DFT results

Crystal & Space group & System & Functional & Remark & Solute–vacancy binding enthalpy at 0 K (positive when the pair is bound) [eV] \\
\hline
W2C & P-31m & Ti migration by the vacancy mechanism, on W's site, paired with a vacancy of W & RPBE on r2SCAN geometries & not checked against measurements & 0.03 \\
NiSi & Pnma & Ti migration by the vacancy mechanism, on Ni's site, paired with a vacancy of Ni, axes b < a < c & r²SCAN & not checked against measurements & 0.24 \\
NiAl & Pm3̄m, no. 221 & vacancy-mediated tungsten diffusion, on Al's site, paired with a vacancy of Al & optB86b-vdW on r2SCAN geometries & not checked against measurements & 0.35 \\
TaC & Fm-3m & Al migration by the vacancy mechanism, on Ta's site, paired with a vacancy of Ta & r²SCAN & not checked against measurements & -0.08 \\
RuAl & Pm3̄m, no. 221 & vacancy-mediated silver diffusion, on Ru's site, paired with a vacancy of Ru & PBEsol on r2SCAN geometries & not checked against measurements & 0.19 \\
Ta₂C & P3̄m1, no. 164 & vacancy-mediated nickel diffusion, on Ta's site, paired with a vacancy of Ta & PBEsol on r2SCAN geometries & not checked against measurements & 0.84 \\
TiSi₂ & Fddd, no. 70 & vacancy-mediated indium diffusion, on Si's site, paired with a vacancy of Si, axes a < b < c & PBEsol on r2SCAN geometries & not checked against measurements & 0.45 \\
Nb2N & P-31m & Ag migration by the vacancy mechanism, on Nb's site, paired with a vacancy of Nb & r²SCAN & not checked against measurements & 0.33 \\
TiN & Fm3̄m, no. 225 & vacancy-mediated cobalt diffusion, on N's site, paired with a vacancy of N & RPBE on r2SCAN geometries & not checked against measurements & 0.03 \\
Mo₂N & I4₁/amd, no. 141 & vacancy-mediated cobalt diffusion, on Mo's site, paired with a vacancy of Mo & optB86b-vdW on r2SCAN geometries & not checked against measurements; the host's order may not be its lowest; the perfect host can distort, which makes this less sure; may not be converged with the cell's size & -0.07 \\
TiB2 & P6/mmm & Al migration by the vacancy mechanism, on Ti's site, paired with a vacancy of Ti & optB86b-vdW on r2SCAN geometries & not checked against measurements; may not be converged with the cell's size & 0.08 \\
MoP & P-6m2 & Ru migration by the vacancy mechanism, on Mo's site, paired with a vacancy of Mo & optB86b-vdW on r2SCAN geometries & not checked against measurements; a structure wasn't relaxed in its final electronic state & 0.18 \\
TiAl₃ & I4/mmm, no. 139 & vacancy-mediated indium diffusion, on Al's site, paired with a vacancy of Al & optB86b-vdW on r2SCAN geometries & not checked against measurements & 0.17 \\
TiC & Fm-3m & Pt migration by the vacancy mechanism, on C's site, paired with a vacancy of C & RPBE on r2SCAN geometries & not checked against measurements & 0.27 \\
TaSi2 & P6222 & Au migration by the vacancy mechanism, on Si's site, paired with a vacancy of Si & optB86b-vdW on r2SCAN geometries & not checked against measurements & 0.04 \\
CuAl₂ & I4/mcm, no. 140 & vacancy-mediated hafnium diffusion, on Al's site, paired with a vacancy of Al & optB86b-vdW on r2SCAN geometries & not checked against measurements & 1.01 \\
MoSi₂ & I4/mmm, no. 139 & vacancy-mediated silver diffusion, on Mo's site, paired with a vacancy of Mo & optB86b-vdW on r2SCAN geometries & not checked against measurements; may not be converged with the cell's size & 0.32 \\
NbN & P-6m2 & Ru migration by the vacancy mechanism, on N's site, paired with a vacancy of N & optB86b-vdW on r2SCAN geometries & not checked against measurements; may not be converged with the cell's size & 1.85 \\
Al₃Sc & Pm3̄m, no. 221 & vacancy-mediated tungsten diffusion, on Al's site, paired with a vacancy of Al & r²SCAN & not checked against measurements & 0.14 \\
WSi₂ & I4/mmm, no. 139 & vacancy-mediated magnesium diffusion, on Si's site, paired with a vacancy of Si & r²SCAN & not checked against measurements; may not be converged with the cell's size & -0.23 \\
CoSi₂ & Fm3̄m, no. 225 & vacancy-mediated copper diffusion, on Co's site, paired with a vacancy of Co & optB86b-vdW on r2SCAN geometries & not checked against measurements & -0.02 \\
ZrN & Fm-3m & Mn migration by the vacancy mechanism, on N's site, paired with a vacancy of N & PBEsol on r2SCAN geometries & not checked against measurements & 0.05 \\
HfN & Fm3̄m, no. 225 & vacancy-mediated silver diffusion, on N's site, paired with a vacancy of N & r²SCAN & not checked against measurements & 0.17 \\
Ti₂N & P4₂/mnm, no. 136 & vacancy-mediated platinum diffusion, on Ti's site, paired with a vacancy of Ti & RPBE on r2SCAN geometries & not checked against measurements & 0.55 \\
TaN & P6̄m2, no. 187 & vacancy-mediated ruthenium diffusion, on Ta's site, paired with a vacancy of Ta & r²SCAN & not checked against measurements & 1.22 \\
Nb₄N₃ & I4/mmm, no. 139 & vacancy-mediated copper diffusion, on Nb's site, paired with a vacancy of Nb & optB86b-vdW on r2SCAN geometries & not checked against measurements & 0.19 \\
Zr & P6₃/mmc, no. 194 & vacancy-mediated molybdenum diffusion, on Zr's site, paired with a vacancy of Zr & RPBE on r2SCAN geometries & not checked against measurements & 0.16 \\
Ta₂AlC & P6₃/mmc, no. 194 & vacancy-mediated tungsten diffusion, on Al's site, paired with a vacancy of Al & RPBE on r2SCAN geometries & not checked against measurements & 0.00 \\
Ti₂CN & I4₁/amd, no. 141 & V_Ti-mediated W_Ti diffusion, an ordered alloy & r²SCAN & not checked against measurements & 0.45 \\
Ta₂N & P3̄1m, no. 162 & vacancy-mediated ruthenium diffusion, on Ta's site, paired with a vacancy of Ta & optB86b-vdW on r2SCAN geometries & not checked against measurements & 0.55 \\
ZrB₂ & P6/mmm, no. 191 & vacancy-mediated cobalt diffusion, on Zr's site, paired with a vacancy of Zr & RPBE on r2SCAN geometries & not checked against measurements; may not be converged with the cell's size & 0.07 \\
ZrC & Fm3̄m, no. 225 & vacancy-mediated copper diffusion, on C's site, paired with a vacancy of C & optB86b-vdW on r2SCAN geometries & not checked against measurements & 0.11 \\